DFT results

compound; space group; case; method; remark; enthalpy of formation [eV atom⁻¹]; experimental value
tetragonal Mo-Ir-Co compound Mo2IrCo; No. 123; -; PBEsol; -; -0.2; -
orthorhombic W-Cr-Ni compound WCrNi; No. 74; -; r2SCAN; -; 0.2; -
orthorhombic Cs2Au2TeSe; No. 38; (1,1) superlattice; PBEsol; -; -0.7; -
orthorhombic Mg-Ta-Pd-Pt compound Mg4Ta2Pd3Pt3; No. 51; (2,2) superlattice; r2SCAN; -; -0.7; -
tetragonal Zr-Ta-Fe-Co compound Zr2Ta2FeCo; No. 89; (2,2) superlattice; MS0; doubtful: it includes the strain energy of another functional's geometry; -0.1; -
hexagonal AgHgAl2O4 (silver mercury aluminum oxide); No. 187; -; PBEsol; -; -2.0; -
orthorhombic ordered Sn0.5Si0.5O2; No. 65; -; HSE06; -; -2.1; -
V3Mo3RhGa; R-3; 2 + 2 superlattice; PET-OMat-S (machine-learned potential); -; -0.2; -
orthorhombic TaTiMn4B2 (tantalum titanium manganese boride); No. 38; (1,1) superlattice; LDA; doubtful: it includes the strain energy of another functional's geometry; -0.5; -
tetragonal Mg-Pt-In compound MgPt2In; No. 123; -; PBEsol; -; -0.7; -
tetragonal FeCo2Ir2ZnGa2; No. 99; (1,1) superlattice; SevenNet-l3i5 (machine-learned potential); -; -0.2; -
rhombohedral Ru-Co-Ni-Al compound Ru2CoNi2Al3; No. 160; -; r2SCAN; doubtful: it includes the strain energy of another functional's geometry; -0.5; -
beta-ZnMoO4; -; -; PBEsol; -; -1.9; ZnMoO4 (P-1): formation enthalpy = -1139.7 kJ/mol
TaWAs2; Pmc21; 1 + 1 superlattice; r2SCAN; -; -0.3; -
rhombohedral Sc4AuCuAgCd; No. 160; (1,1) superlattice; r2SCAN; -; -0.4; -
AlB2-type CaSi2; No. 191; -; PET-OMAD-S (machine-learned potential); -; -0.4; CaSi2 (C12, R-3m): formation enthalpy = -151 kJ/mol (298 K)